Simulation summary

[r2SCAN] wurtzite AlN (space group P6_3mc, #186), aluminum-site antimony: Sb site-projected magnetic moment inside the PAW augmentation sphere, defect charge -1 = 0.20 μB